Simulation summary

## AmBa2O6Yb in C2/m
DFT-r2SCAN results
theoretical band gap: 0.66 eV

## CoCrP2 in Pmn21
DFT-HSE06 results
theoretical band gap: 0.00 eV

## Rh3Pt2B2 in C2/m
DFT-r2SCAN results
ρλ along the worst axis: 15.7 ×10⁻¹⁶ Ω m²
spin polarization P of the electric current: 9 %

## AuBa8Pt4 in Cm
DFT-r2SCAN results
DOS at the Fermi level: 0.48 per eV per atom